DFT results

| formula | system | method | quadrupole coupling eQVzz/h of ⁶⁹Ga [MHz] | net spin on the atom (in its Voronoi cell) [electrons] |
|---|---|---|---|---|
| hexagonal GaN | manganese–boron defect pair (MnGa–BGa), charge +2, spin 1, about Cs symmetry, nucleus: Ga with 4 N at 1.94 to 2.02 Å, 3.18 Å from the atom with the most spin, mean of 2 alike | r2SCAN on HSE06 geometries | 17.7 | 0.007 |